Computed values

## wurtzite AlN, carbon-gallium pair (CN–GaAl), charge +1, spin 1, about C1 symmetry, nucleus: Al with 3 N at 1.85 Å and 1 C at 2.15 Å, 2.15 Å from the atom with the most spin
PBEsol on HSE06 geometries results
remark: the isotropic part lacks core polarization
isotropic ²⁷Al hyperfine coupling a: -3.39 MHz
axial ²⁷Al hyperfine coupling b (A∥ = a + 2b): 6.44 MHz